compound	symmetry	system	functional	remark	result
Ga3Zn4CuY2	P-4m2	(100) in-plane biaxial strain of +2%	hybrid DFT (HSE06)	-	calculated band gap Eg 0.00 eV
Sn3AlZn4Ca2	C222	-	SG4	-	E_form -0.30 eV atom⁻¹
Ni3Pt	I4/mmm	moments aligned ferromagnetically	RPA@PBEsol	doubtful: it includes the strain energy of another functional's geometry	E_form -0.09 eV atom⁻¹
ordered Ga0.75Al0.25As	Cm	-	DFT (PBEsol)	-	E_form -0.33 eV atom⁻¹